Computed values

We ran HSE06@PBE on a free-standing 2D crystal of ZrSSe (biaxially strained in plane by +1.6%) and found that its theoretical energy band gap is 1.7 eV.

We ran PET-MAD-S 1.6 (machine-learned potential) on GaInPAs (P3m1) and found that its volume is 24 Å3/atom.

We ran PBEsol on Ca$_2$Rb$_3$Cl$_7$ (I4/mmm) (-1% (110) biaxial strain) and found that its electron band mass is 0.43 m₀.

We ran PBEsol on CsCl-type CsI (Pm-3m) and found that its Voigt–Reuss–Hill shear modulus is 7.95 GPa, its E$_{Hill}$ is 19.78 GPa, its c$_{11}$ is 25.02 GPa, its c$_{12}$ is 6.82 GPa and its c$_{44}$ is 7.27 GPa. Experiment gives CsI (Pm-3m) a shear modulus of 7.3 GPa (CsCl type), a Young's modulus of 18 GPa, a C11 of 24.62 GPa (CsCl type, single crystal, 286 K, adiabatic), a C12 of 6.6 GPa (cubic, single crystal, 298 K) and a C44 of 6.29 GPa (CsCl type, single crystal, 298 K).

We ran PBE on MnRe$_{11}$C$_4$ (Amm2) and found that its total magnetic moment per atom is 0.0 μ_B/atom.

When BaYMn2O5 (P4/mmm) is calculated with r2SCAN (remark: not the ground state; doubtful: it includes the strain energy of another functional's geometry), the ΔE$_f$ is -2.8 eV/atom.

When Zn2SnGeO6 (R3) (+0.8% biaxial strain in the (0001) plane) is calculated with PBEsol, the strain perpendicular to the (0001) plane is -0.715 %.

We ran PBEsol on SnIn$_2$NiO$_6$ (P$\bar{6}$m2) (+2.4% (0001) biaxial strain) and found that its volume is 13 Å3/atom.

When ordered Sn$_{0.0625}$Ge$_{0.9375}$ (P3m1) is calculated with GFN1-xTB (tight binding), the theoretical energy band gap is 0.0 eV.

We ran GLLB-SC on CdMgHF$_3$ (Cmcm) (remark: doubtful) and found that its electron band mass is 1.24 m₀.

We ran r2SCAN on NiCl$_2$ (P$\bar{3}$m1) and found that its total magnetic moment per atom is 0.7 μ_B/atom.

When CaZrRh2In10 (Pmmm) (-1.2% uniaxial strain along [001]) is calculated with optB88-vdW, the near-Fermi-level density of states (DOS, window half-width ≈ 0.4 eV) is 0.426 states/eV per atom, the E(ε) − E(0) is 0.844 meV per atom and the uniaxial normal stress (compression negative) is -1.022 GPa.

When MnCd$_3$Te$_4$ (Pmm2) (+4.5% (001) biaxial strain) is calculated with B3LYP, the theoretical energy band gap is 1.8 eV.

When InHf$_3$N$_4$ (Pm$\bar{3}$m) is calculated with r2SCAN, the isotropic Poisson ratio (VRH) is 0.279, the speed of sound (longitudinal, polycrystalline) is 5.733 km s⁻¹, the shear sound speed (polycrystalline) is 3.172 km s⁻¹ and the elastic Debye temperature θ$_D$ is 459.4 K.

We ran PBE+D3 on hcp Au (P6$_3$/mmc) (+1.6% (11$\bar{2}$0) biaxial strain) (remark: without LO-TO splitting) and found that its highest Γ-point phonon frequency is 138 cm-1.

We ran rev-vdW-DF2 on CrWTe$_4$ (P$\bar{6}$m2) (-1.2% (0001) biaxial strain) and found that its volume is 25 Å3/atom.

When Cu2PF (P-4m2) is calculated with revPBE, the ΔE$_f$ is -0.4 eV/atom.

We ran PET-MAD-S 1.6+D3(BJ) (machine-learned potential) on Hg$_3$S$_2$Se (R3) and found that its Voigt–Reuss–Hill shear modulus is 12.03 GPa, its E$_{Hill}$ is 33.57 GPa, its c$_{11}$ is 69.61 GPa, its c$_{12}$ is 47.27 GPa, its c$_{13}$ is 40.34 GPa and its c$_{33}$ is 84.45 GPa.

When ordered Ge$_{0.2}$Si$_{0.8}$ (R3m) (-0.75% (0001) biaxial strain) is calculated with PET-MAD-S 1.6 (machine-learned potential), the volume is 20 Å3/atom.

We ran PBE on ReTaS$_2$Te$_2$ (P3m1) (-0.75% (0001) biaxial strain) and found that its theoretical energy band gap is 0.0 eV.

When AuKTe$_5$ (Ibam) is calculated with MACE-MPA-0+D3(BJ) (machine-learned potential) (remark: doubtful: it relaxed to a cell whose proportions differ from the given one's by over 8%; without LO-TO splitting), the highest Γ-point phonon frequency is 161 cm-1.

When Cs2HgF4 (I4/mmm) (-3% biaxial strain in the (001) plane) is calculated with PBE+D3(BJ), the volume is 22 Å3/atom.

We ran vdW-DF on Co3GeSi2 (Cmmm) (+2% biaxial strain in the (010) plane, other dimensions held) and found that its near-Fermi-level density of states (DOS, window half-width ≈ 0.2 eV) is 0.849 states/eV per atom, its electron spin polarization in an energy window around E$_F$ is -53.45 % and its maximum site-projected spin moment is 0.613 Bohr magnetons.

We ran PBE+SOC on alpha-Sc and found that its near-Fermi-level density of states (DOS, window half-width ≈ 0.2 eV) is 1.936 states/eV per atom and its mean Fermi velocity ⟨v$_F$⟩ is 2.361 10⁵ m/s.